Computed values

ZrS₂-supported SnSSe layer (Se-Sn-S upward) in AbC CaB registry, stacking sequence read from the bottom up, capital letters denote anions, lattice-matched by strain by rev-vdW-DF2 (remark: not checked against measurements) => electrostatic potential step (vacuum above minus below) -173.4 mV
amorphous In-Ga mixed oxide with a molar In-to-Ga ratio of 1:5, H atom (neighbours Ga at 1.64 Å (which has 3 O), Ga at 1.79 Å (4 O); nearest O at 2.49 and 2.70 Å) at an O vacancy holding one H (charge +1; as H on metal; the missing O was bonded to 1 In and 2 Ga; nearest metals Ga at 1.7 Å, Ga at 1.8 Å, In at 2.6 Å, Ga at 3.3 Å and In at 3.7 Å) by LAK on r2SCAN geometries (remark: such values missed their lab check, which had only other elements; a learned potential made the glass) => quadrupole coupling C_Q of ²H 0.103 MHz, field-gradient asymmetry η 0.03
reaction MoO2(acac)2* → MoO(acac)2* + O* on Mo(110) precovered with 1.7 acac per nm², 1.75 nm² cell, acac: acetylacetonate by harmonic transition-state theory on rev-vdW-DF2 (remark: this method missed its lab check on clean surfaces' barriers; the saddle has no imaginary mode on a rigid slab; the layer rearranges into a higher form than its reference, and a lower one may exist; the search may have missed a lower arrangement of the layer; may be too fast, as any rise to the separated fragments isn't counted) => log10 of the forward rate constant in s⁻¹ (200 °C) 4.2, log10 of the forward rate constant in s⁻¹ (300 °C) 5.7, log10 of the forward rate constant in s⁻¹ (400 °C) 6.7, log10 of the reaction probability per collision from the gas (300 °C, if the layer doesn't block it) 0.0
gaseous Pt(CO)3(py), name: tricarbonyl(pyridine)platinum by binary-encounter-Bethe (BEB) theory on Hartree-Fock orbitals with an ωB97M-V threshold (remark: not checked against measurements) => peak total electron-impact ionization cross section 25.3 Å², electron energy at the peak of the ionization cross section 84 eV
ferroelectric orthorhombic HfO₂, Si_{Hf}–Zr_{Hf} complex, charge -1, spin 1/2, about C1 symmetry, nucleus: O with 1 Si at 1.71 Å and 2 Hf at 2.11 to 2.23 Å, 1.71 Å from the atom with the most spin by r2SCAN on HSE06 geometries (remark: the electron may be partly the host's own; in a test radical the isotropic part was over 25% off the all-electron value) => isotropic ¹⁷O hyperfine coupling a -53.5 MHz, axial ¹⁷O hyperfine coupling b (A∥ = a + 2b) -7.51 MHz
cubic GaSb (F4̄3m, #216), Cu_i at the 30° Ga-core Shockley partial, Burgers vector 1/6⟨112⟩, line along ⟨110⟩, glide plane (111), core structure: glide set, with its core atoms paired along the line, one defect per 17.3 Å of line by HSE06 on r2SCAN geometries (remark: not checked against measurements; an electronic state is unsure) => most stable charge state (at the core, Fermi level at mid-gap) 1 e, most stable charge state (in the bulk, Fermi level at mid-gap) 1 e, transition level above the bulk valence band (+1/-1, in the bulk) 0.69 eV
KTaO₃ with the perovskite structure, (110) film at +2% biaxial strain, space group Cmm2, pseudocubic axes a ≤ b by PBEsol on r2SCAN+rVV10 geometries (remark: not checked against measurements) => mean Born effective charge of O along a -3.25 e, mean Born effective charge of O along b -3.25 e, mean Born effective charge of O along c -2.95 e
clean InP(001)-2×4 with mixed dimers, reaction Bi(CH3)3(g) → Bi(CH3)2* + CH3* (dissociative adsorption; Bi(CH3)2 goes to the In atom and CH3 to the P atom) at the two atoms of one dimer (bare In and bare P), 2.77 nm² cell by r2SCAN+rVV10 (remark: not checked against measurements) => adsorption energy before reaction (negative if bound) -0.62 eV, reaction energy (from the separated reactants to the product) -1.34 eV
Ag at the Σ5 (310)[001] symmetric tilt grain boundary in fcc Ir, substituting for Ir 0.6 Å from the boundary plane, one solute atom per 0.94 nm² by r²SCAN (remark: this method missed its lab check) => segregation energy from a substitutional site in bulk Ir (negative if bound) -0.31 eV
monoclinic Ga₂O₃, Li_{Ga}–Si_{Ga} complex, charge +1, at a 4-fold site of Ga, C1 symmetry, local vibrational mode: the 2nd highest of 3, mainly a stretch of O-Si by r²SCAN (remark: its lab check passed, but had no case like this; may lie within the host's longitudinal optical band) => harmonic wavenumber 855 cm-1, harmonic wavenumber (³⁰Si in place of ²⁸Si at the defect's Si) 847 cm-1, harmonic wavenumber (¹⁸O in place of ¹⁶O at an O 1.66 Å from the defect's Si) 839 cm-1
cubic RuAl (Pm3̄m, #221), pair of substitutional copper (replacing ruthenium) and interstitial oxygen atoms, CsCl structure, 108-atom host supercell by r²SCAN (remark: not checked against measurements; the interaction reaches far, so further shells and periodic images may matter) => binding energy (of the most stable configuration found, positive if they attract) 0.070 eV
amorphous In-Zn mixed oxide with a molar In-to-Zn ratio of 1:1, O atom (bonded to 3 In and 1 Zn at 2.09 to 2.19 Å), quenched structure 6, no defects by r²SCAN (remark: such values missed their lab check; a learned potential made the glass) => quadrupole coupling C_Q of ¹⁷O 1.31 MHz, field-gradient asymmetry η 0.06
amorphous In-Ga-Zn oxide (In:Ga:Zn = 2:3:1), Ga atom (bonded to 5 O; 2.87 Å from the defect) at interstitial H (charge +1; as a hydroxyl; nearest metals Ga at 2.5 Å, In at 2.6 Å, Ga at 2.7 Å, In at 2.9 Å and Ga at 2.9 Å) by r²SCAN (remark: such values missed their lab check; a learned potential made the glass) => quadrupole coupling C_Q of ⁷¹Ga -17.4 MHz, field-gradient asymmetry η 0.47
gaseous GaCl2(hfac), name: dichloro(hexafluoroacetylacetonato)gallium by G0W0@ωB97X-D3(BJ)//ωB97X-D3(BJ) (remark: not checked against measurements) => binding energy of occupied level 2 (counted from the highest, with levels of like energy grouped) 11.9 eV, binding energy of occupied level 3 (counted from the highest, with levels of like energy grouped) 12.1 eV, binding energy of occupied level 4 (counted from the highest, with levels of like energy grouped) 12.2 eV, binding energy of occupied level 5 (counted from the highest, with levels of like energy grouped) 12.6 eV, binding energy of occupied level 6 (counted from the highest, with levels of like energy grouped) 13.3 eV, binding energy of occupied level 7 (counted from the highest, with levels of like energy grouped) 13.7 eV
an O vacancy with added H near the interface of SiO2 on the polar faces of 4H-SiC, 3.1 Å into the amorphous SiO2 from interface 1, the Si face, (0001), of 4H-SiC against SiO2 by HSE06 (remark: one site in one model; its rebonding leaves an atom further out short of a bond; not checked against measurements) => binding energy (positive if bound) relative to interstitial H 4.1 Å into the amorphous SiO2 (Fermi level at the CBM of 4H-SiC) 0.59 eV
reaction Ru(Me-amd)2(CO)2* → Ru(CH3NC(CH3)NCH2)(Me-amd)(CO)2* + H* on Ru(10-15) precovered with 5.9 O per nm², 1.69 nm² cell, Me-amd: N,N'-dimethylacetamidinate by rev-vdW-DF2 (remark: this method missed its lab check on clean surfaces' barriers; the layer rearranges into a higher form than its reference, and a lower one may exist; the search may have missed a lower arrangement of the layer) => activation barrier from the adsorbed reactant 1.09 eV, energy of the transition state relative to the gas-phase reactant -2.79 eV